Computed values

ZnRb₂Ge (space group Cmcm, no. 63), neutral native rubidium interstitial, simulation box of 32 atoms / WC (remark: doubtful) / total spin moment m_s of the cell 0.099 Bohr magnetons / maximum spin magnetic moment on a single atom 0.007 Bohr magnetons
zinc-blende lithium chloride, (110) face, d_slab = 11.5 Å / PBEsol / surface formation energy 0.24 J m-2
YbPd2Si, (010) film, about 10 Å thick, with Pt for the outermost Pd / r2SCAN / E_vac − E_F 4.33 eV
PbMg₅Ge₆O₁₈ (space group P1, no. 1), middle impurity pair / OFR2 (remark: doubtful: it includes the strain energy of another functional's geometry) / pair association energy (negative favors association) -1.110 eV
Ag₂GeS₃ (space group Imm2, no. 44), (100) face, d_slab = 5.7 Å / PBEsol / ionization potential (IP) 5.33 eV
Bi₃Se₃O (space group P6₃/m, no. 176), (0001) face, d_slab = 9.0 Å / r2SCAN / E_vac − E_F 4.13 eV
Nb₂TaGe₆ (space group C222, no. 21), zirconium atom occupying a tantalum lattice site, sublattice concentration 1/4 / PBEsol / electronic density of states near the Fermi level (within about 0.4 eV) 0.338 states/eV per atom
PdTa₂Se₆ (space group C2/m, no. 12), neutral antisite palladium on the selenium sublattice (site 3 of 3), 27-atom supercell, elemental reference states / PET-OMat-S (machine-learned potential) (remark: doubtful: it includes the strain energy of another functional's geometry) / formation enthalpy 1.35 eV
Be₂SrP₂ (space group I4/mmm, no. 139) / r2SCAN / cell volume per atom 16.8 Å3/atom
TiZr₂Hf₃N₆ (space group P3̄m1, no. 164) / r²SCAN+D3(BJ)+SOC / electronic density of states near the Fermi level (within about 0.4 eV) 0.317 states/eV per atom
ZnAgPd₂ (space group Fm3̄m, no. 225), neutral antisite palladium on the silver sublattice, simulation box of 32 atoms / LDA / electronic density of states near the Fermi level (within about 0.4 eV) 0.261 states/eV per atom
Ag3CuF8 (space group R-3m), neutral Ag interstitial, 24-atom cell / PBEsol+DMFT / largest paramagnetic-state d-shell local moment at long times 0.858 Bohr magnetons / largest instantaneous d-shell magnetic moment 0.970 Bohr magnetons
AlWNbC (space group P3̄m1, no. 164), mercury atom occupying an aluminum lattice site, sublattice concentration 1/8 / r2SCAN / electronic density of states near the Fermi level (within about 0.4 eV) 0.394 states/eV per atom
BiAgSr (space group F4̄3m, no. 216), (110) face, d_slab = 5.0 Å / TM (remark: doubtful: it includes the strain energy of another functional's geometry) / surface formation energy 0.69 J m-2
Sn₂Au₃Ge₂ (space group C2/m, no. 12), (110) face, d_slab = 11.3 Å / HSE06 / E_vac − E_F 4.43 eV
Ga₂Mo₂C (space group P6₃/mmc, no. 194), aluminum atom occupying a molybdenum lattice site, sublattice concentration 1/16 / HSE06 (remark: doubtful) / substitution energy 1.00 eV
Bi5Sb7 (space group Cm), (010) surface, 19.9 Å film / HSE06 (remark: doubtful: it includes the strain energy of another functional's geometry) / surface formation energy 0.50 J m-2
Sr2CaPt8Pd (space group C2/m), neutral Pt vacancy (7-fold site), 36-atom cell / HSE06 / electronic density of states near the Fermi level (within about 0.4 eV) 0.452 states/eV per atom
Pd₁₃Rh₂ (space group P1̄, no. 2), (010) face, d_slab = 11.6 Å / r2SCAN (remark: doubtful) / maximum spin magnetic moment on a single atom 1.496 Bohr magnetons
6H-FeBaO₃, cobalt atom occupying an iron lattice site (site 2 of 2), sublattice concentration 1/6 / HSE06 (remark: doubtful: it includes the strain energy of another functional's geometry) / substitution energy 0.03 eV
MgZnCdSe2Te (space group Cmc21) / HSE06@PBE / calculated E_gap 1.91 eV
D03 GaFe₃, osmium atom occupying an iron lattice site (next to 8 Fe), sublattice concentration 1/24 / r2SCAN / substitution energy 0.80 eV
CuLi₃Cl₄ (space group R3m, no. 160), (112̄0) face, d_slab = 9.5 Å / r2SCAN / electron affinity χ 2.29 eV
anti-CdI2-type Ti2O (space group P-3m1) / rev-vdW-DF2 / electronic density of states near the Fermi level (within about 0.4 eV) 0.421 states/eV per atom
Bi₂Se₃O₁₀ (space group C2/c, no. 15) / SevenNet-0 (machine-learned potential) / ΔH_f -0.99 eV per atom
ordered Y₃As₀.₅Sb₁.₅Bi (space group C2, no. 5) / SevenNet-l3i5 (machine-learned potential) / G_H 26.86 GPa / isotropic Young's modulus in the Voigt–Reuss–Hill (VRH) scheme 69.89 GPa / maximum zone-centre phonon frequency ω_max of the modelled cell 156.4 cm-1 / E_mix (ref. Y₆AsSb₅ and Y₆AsBi₅, both C2/m) 3.231 meV atom⁻¹ / ν_H 0.301 / speed of sound (longitudinal, polycrystalline) 3.820 km/s
Nb₂Si₃C₅ (space group P3m1, no. 156) / r²SCAN+D3(BJ)-ATM+SOC / electronic density of states near the Fermi level (within about 0.4 eV) 0.325 states/eV per atom
Y₆As₅Bi (space group C2/m, no. 12) / PBEsol / Debye temperature from elastic constants 316.5 K
TaRuCu (space group I4mm), Pt substituting for Ru, 1 in 9 / LDA (remark: doubtful: it includes the strain energy of another functional's geometry) / substitution energy -0.54 eV
Ni6HfGe4 (space group P-6m2), neutral Ni vacancy (11-fold site), 33-atom cell, from the pure elements / mBEEF (remark: doubtful: it includes the strain energy of another functional's geometry) / formation enthalpy 1.33 eV
skutterudite Fe₄EuP₁₂ / OFR2 / electronic density of states near the Fermi level (within about 0.4 eV) 0.523 states/eV per atom / degree of spin polarisation around E_F 47.39 % / maximum spin magnetic moment on a single atom 6.177 Bohr magnetons
Co₃Si (space group I4/mmm, no. 139) / rVV10 / electronic density of states near the Fermi level (within about 0.4 eV) 1.322 states/eV per atom / degree of spin polarisation around E_F -17.88 % / maximum spin magnetic moment on a single atom 1.141 Bohr magnetons